First-principles data

P63mc MoN(10-10) on P-43m Cu3NbS4(100) | r²SCAN+rVV10 (remark: this method failed a lab check: work of separation) | interfacial work of separation: 0.52 J m-2
niobium arsenide (001) [I41md]/zinc metastannate (11-20) [R3c] interface | r²SCAN+rVV10 (remark: this method failed a lab check: work of separation) | interfacial work of separation: 1.91 J m-2